Computed values

HSE06 ΔSCF on r2SCAN+rVV10 geometries predicts that an F atom (bonded to Hf of the surface) of reacted hexafluorobutadiene (split into C4F5 (on Hf and O) and F (on Hf)) on fluorinated m-HfO2(001) with 7.6 bridging F/nm² (adsorbed at a surface density of 0.95 × 10¹⁴ per cm²) (remark: its lab check passed, but had no case like this; one of several forms of this termination; the surface is metastable, as it has a lower form; other products may be lower) has a BE(F 1s) relative to E_vac of the surface prior to adsorption (single-line experimental calibration) of 689.73 eV.